Crystal, Symmetry, System, expt., Theory, Remark, Result
TaW2Mo2, Fmm2, -, -, GGA-PBE, -, lattice parameter a 3.195 angstrom; unit-cell parameter b 4.541 angstrom; unit-cell edge length c 22.56 angstrom; volumetric mass density 15.03 g/cm³; mean nearest-neighbour distance 2.740 angstrom; minimum distance between any two atoms 2.720 angstrom
ordered Ga₀.₂₅Al₀.₇₅As (112̄0) surface, "P3̄m1, no. 164", 7.5 Å film, -, r²SCAN, -, work function φ 5.59 eV
Pb₃Ge₂Si (112̄0) surface, "P3m1, no. 156", 6.8 Å film, -, PW91, -, work function φ 4.07 eV
SrCa₃Zn₂N₄, "Amm2, no. 38", -, -, GGA-PBEsol, -, calculated band gap 0.69 eV
Pd4Te5Se3, P3m1, -, -, GGA-PBEsol, -, E_form -0.35 eV per atom
HfTiGeSi₃ (100) surface, "C2, no. 5", 6.4 Å film, -, LDA, -, γ_surf 1.98 J m⁻²
WTiC₂ (112̄0) surface, "P6̄m2, no. 187", 3.6 Å film, -, r²SCAN, -, calculated band gap 0.00 eV
PbCl₂ (plumbous chloride), "Fm3̄m, no. 225", -, "PbCl2 (orthorhombic, Pnma): formation enthalpy = -359 kJ/mol", GGA-PBEsol, -, E_form -1.19 eV per atom
TaNbN2, Imm2, -, -, r²SCAN, doubtful: it includes the strain energy of another functional's geometry, E_form -1.32 eV per atom
HfSn, -, "(11-20) film, about 8 Å thick, with Rh for the outermost Hf", -, GGA-PBE, -, work function φ 4.22 eV
SnS₂ (stannic sulfide), -, isolated sheet, -, RPBE+D3, -, ionization potential (IP) 6.77 eV
hexagonal zinc telluride (101̄0) surface, "P6₃mc, no. 186", 7.4 Å film, "ZnTe (F-43m): surface energy = 0.56 J/m² ((110) face, fracture energy, fracture experiments)", PBE+D3(BJ), doubtful: it includes the strain energy of another functional's geometry, γ_surf 0.41 J m⁻²
In₆Se₅S, "Cm, no. 8", "isolated sheet, 1 layer", -, r²SCAN+D3(BJ), -, cleavage energy E_cl 0.25 J m⁻²
InAlO₃, "R3c, no. 161", "neutral H interstitial, 40-atom cell, from the pure elements", -, GGA-PBEsol, doubtful: it includes the strain energy of another functional's geometry, E_f 1.58 eV
Ta₃W₃C₅, "Cm, no. 8", -, -, r²SCAN, -, density of states within about 0.4 eV of the Fermi energy 0.354 states/eV per atom
TiPt3SSe7, Pm, "Cl substituting for Se (site 2 of 7), 1 in 14", -, GFN1-xTB (tight binding), -, density of states within about 0.4 eV of the Fermi energy 0.456 states/eV per atom
CrWB₂ (010) surface, "Amm2, no. 38", 4.5 Å film, -, rVV10, doubtful, density of states within about 0.2 eV of the Fermi energy 0.896 states/eV per atom
YScB4, Immm, -, -, r²SCAN, doubtful: it includes the strain energy of another functional's geometry, mixing enthalpy with respect to P6/mmm ScB₂ and P6/mmm YB₂ 39.16 meV per atom
Co₃Pt₂Cu₃Al₈, "Pmm2, no. 25", -, -, GGA-PBEsol, -, E_form -0.55 eV per atom
CoVP₂, "P6₃/mmc, no. 194", -, -, MACE-MPA-0 (machine-learned potential), -, isotropic shear modulus μ (Hill approximation) 94.50 GPa; Hill-averaged Young's modulus 244.5 GPa; single-crystal elastic constant C11 271.4 GPa; single-crystal elastic constant C12 159.1 GPa; single-crystal elastic constant C13 146.9 GPa; single-crystal elastic constant C33 333.4 GPa
Zn₆SeTe₅, "C2, no. 5", -, -, GGA-PBEsol, -, lattice parameter a 13.41 angstrom; unit-cell parameter b 5.990 angstrom; unit-cell edge length c 8.492 angstrom; volumetric mass density 5.693 g/cm³; mean nearest-neighbour distance 2.552 angstrom; lattice parameter β (conventional cell) 108.4 degrees
Ga₂AlP₂As, "P3m1, no. 156", "neutral As vacancy, 24-atom cell, from the pure elements", -, rSCAN, doubtful: it includes the strain energy of another functional's geometry, E_f 3.45 eV
wurtzite indium monoantimonide, "P6₃mc, no. 186", "Sb-site Te, 12.5% Te", -, GGA-PBE, -, lattice parameter a 4.732 angstrom; unit-cell edge length c 7.693 angstrom; average of the 4 shortest interatomic distances from the doping site 2.986 angstrom; relative variation of the volume per atom 1.966 %
MgZnInAl₃O₈, "Cm, no. 8", -, -, r²SCAN, doubtful, orientationally averaged effective hole mass (harmonic average) 4.278 m₀
ZrPt₃Se₈, -, isolated sheet, -, PET-MAD-S 1.6 (machine-learned potential), doubtful: the cell and its end members may not have kept one structure, mixing energy relative to isostructural PtSe₂ and ZrSe₂ sheets 83.42 meV per atom
Sc₂Ni₂In (100) surface, "P4/mbm, no. 127", 7.1 Å film, -, GGA-PBE, doubtful: it includes the strain energy of another functional's geometry, γ_surf 1.47 J m⁻²
Ge₂BiSb₃Te₄Se₄, "Cm, no. 8", -, -, r²SCAN, doubtful: it includes the strain energy of another functional's geometry, E_form -0.08 eV per atom
tellurobismuthite (dibismuth tritelluride), -, "isolated sheet, 2 layers", Bi2Te3 (R-3m): ionisation energy = 5.3 eV (photoemission threshold), HSE, -, ionization potential (IP) 5.39 eV
InAlPAs, "R3m, no. 160", "P-site S, under +3% of biaxial strain in the (0001) plane (on the ordered crystal's own axes), 1 in 7", -, GGA-PBEsol, -, calculated maximum gap around the Fermi energy 0.522 eV; calculated ε(lowest unoccupied) − ε(highest occupied) 0.000 eV
CuPt-ordered Ga2PAs, R3m, "(11-20) surface, 9.7 Å film", "GaP0.5As0.5 (alloy, F-43m): smallest direct gap = 2.04 eV (polycrystal, 1e+17 carriers per cm³, 300 K, electroreflectance)", GGA-PBE, -, calculated lowest direct bandgap 1.159 eV
Ag2In3, P-3m1, "(0001) surface, 11.7 Å film", -, GGA-PBEsol, doubtful, density of states within about 0.2 eV of the Fermi energy 0.520 states/eV per atom
ordered CdSe₀.₅Te₀.₅, "R3m, no. 160", "neutral Cd vacancy (next to 1 Se and 3 Te), 28-atom cell", -, r²SCAN, -, average displacement of first-nearest-neighbor atoms away from the defect site -0.303 angstrom; maximum atomic displacement in the host lattice 0.349 angstrom